First-principles data

r2SCAN predicts that fcc Cu Σ9 (114)[1-10] symmetrical tilt grain boundary with Co impurity (solute concentration at the boundary of 1 atom/1.08 nm²) (remark: not checked against measurements) has a free-surface segregation energy, ΔE_seg^FS, relative to substitutional solute in bulk Cu, for the lowest-energy site on either fracture surface (negative = segregation favored) of 0.05 eV.